{"compound": "zinc-blende AsGa", "space_group": "F4̄3m", "system": "interstitial W atom, charge +1, spin 1/2, about C3v symmetry, nucleus: Ga with 4 As at 2.44 to 2.48 Å, 4.68 Å from the atom with the most spin, mean of 6 alike", "method": "HSE06", "remark": "the isotropic part lacks core polarization", "⁶⁹Ga isotropic hyperfine coupling [MHz]": -13.1, "dipolar hyperfine coupling T(⁶⁹Ga) (A∥ = A_iso + 2T) [MHz]": -0.59}
{"compound": "wurtzite AlN", "system": "Zr incorporated on the Al sublattice paired with Ga incorporated on the Al sublattice, charge 0, spin 1/2, about Cs symmetry, nucleus: Al with 4 N at 1.85 to 1.90 Å, 3.25 Å from the atom with the most spin, mean of 2 alike", "method": "HSE06", "remark": "the isotropic part lacks core polarization", "²⁷Al Fermi contact coupling A_iso [MHz]": 5.24, "²⁷Al dipolar hyperfine coupling b (A∥ = a_iso + 2b) [MHz]": 0.69}
{"compound": "rutile GeO2", "space_group": "P42/mnm", "system": "N on O's site, net spin 1 μB at charge +2 and 0 μB at charge +1, in a metastable form at charge +2", "method": "DD-r2SCAN + one-dimensional multiphonon theory with HSE06 coupling", "remark": "one charge is never the lowest (negative U); other routes probably dominate; such values missed their lab check badly, and real capture can be far faster", "electron trapping cross-section at room temperature, direct multiphonon mechanism, trap charge +2 before capture [cm²]": 2.5e-18}
{"compound": "clean amorphous HfO₂", "system": "O atom (bonded to H and C, and to Hf of the surface; donating an H bond to O) of intact adsorbed EtOH, surface coverage 0.84 nm⁻²", "method": "HSE06 ΔSCF on r2SCAN+rVV10 geometries", "remark": "not checked against measurements; one small patch, and a learned potential made the glass; at best metastable, as a reacted form is lower", "core-level O 1s binding-energy shift relative to O bonded to H and C in gaseous EtOH [eV]": -0.89}
{"compound": "an O vacancy holding one H in amorphous Ga-Sn oxide (Ga:Sn = 1:1)", "system": "Fermi level at the conduction band minimum, against ½O2 and ½H2", "method": "DD-PBE0", "remark": "a learned potential made the glass; not checked against measurements", "σ of the defect formation energy E^f over all sampled sites for q = +1 [eV]": 0.33}
{"compound": "reaction W(C6H6)2(g) + 12 N2O(g) → W(s) + C6H6(g) + 6 CO2(g) + 3 H2(g) + 12 N2(g)", "method": "rev-vdW-DF2", "remark": "this method missed its lab check, putting depositions too far uphill", "ΔE_elec of reaction [eV]": -29.38, "free energy change of the reaction at 200 °C, 1 bar of each gas [eV]": -36.56, "free energy change of the reaction at 300 °C, 1 bar of each gas [eV]": -37.85, "free energy change of the reaction at 400 °C, 1 bar of each gas [eV]": -39.16}
{"compound": "4H-CSi", "space_group": "P6₃mc", "system": "Sc incorporated on the Si sublattice paired with S incorporated on the C sublattice, 4H polytype, charge +1, on the C site with 4 Si at 1.89 Å and the Si site with 4 C at 1.88 to 1.89 Å, atom: S with 3 Si at 2.17 Å and 1 Sc at 2.46 Å, part of the defect", "method": "r2SCAN", "QTAIM atomic charge of S in the ground state [e]": -1.52}
{"compound": "amorphous indium-gallium oxide (1:1 In:Ga)", "system": "In atom (bonded to 6 O; 3.29 Å from the defect) at interstitial H (charge -1; as a hydroxyl; nearest metals Ga at 2.6 Å, In at 2.7 Å, In at 2.9 Å, In at 2.9 Å and Ga at 2.9 Å)", "method": "LAK on r2SCAN geometries", "remark": "such values missed their lab check, which had only other elements; a learned potential made the glass; metals trap two of the electrons, and in HSE06 such forms are almost never as stable as charge +1", "C_Q(¹¹⁵In) [MHz]": 245}
{"compound": "gas-phase ligand exchange Ga(CH3)3 + Si(CH3)3(N(CH3)2) → Ga(N(CH3)2)(CH3)2 + Si(CH3)4", "method": "PW6B95-D3(BJ)//ωB97X-D3(BJ)", "remark": "not checked against measurements", "298 K reaction enthalpy [kJ mol⁻¹]": -11.8}
{"compound": "gas-phase dissociation ZrCp(OH)2 → Zr(OH)2 + Cp", "method": "CCSD(T)//ωB97X-D3(BJ)", "remark": "not checked against measurements; a ground state's spin is unsure", "ΔE_diss(0 K) [eV]": 4.72}
{"compound": "β-Si₃N₄ (0001) surface without adsorbates", "system": "Mo atom (bonded to 6 C, and to Si of the surface) of intact adsorbed Mo(CO)6, surface coverage 0.67 nm⁻²", "method": "PBEsol ΔSCF on r2SCAN+rVV10 geometries", "remark": "not checked against measurements; the surface is metastable, as it has a lower form; at best metastable, as a reacted form is lower; less sure for a transition metal in a compound", "Mo 3d5/2 chemical shift relative to Mo bonded to 6 C in gas-phase hexacarbonylmolybdenum(0) [eV]": -0.73}
{"compound": "TiN(110)/Pca2_1-Hf₀.₅Zr₀.₅O₂(001)/TiN(110) heterostructure under short-circuit boundary conditions", "system": "film thickness 8 cation planes, ordered cation arrangement, misfit strain taken up by rock-salt TiN, sharp interfaces, no domain walls, P measured from cubic fluorite", "method": "TASK on r2SCAN+rVV10 geometries", "remark": "the same calculation in r2SCAN+rVV10 missed its lab check; includes any change in the interface's bonding", "ΔΦB for electrons (P away from electrode − P toward electrode) [eV]": 1.48}